HSE run on zinc-blende BP, substitutional Sb on the B site, neutral (remark: rough, as its electronic state depends on the k-points) finished: d_Sb–P (4 nearest P) = 2.38 Å, Sb–P bond-stretching force constant (4 nearest P neighbours) = 13.1 eV/Å²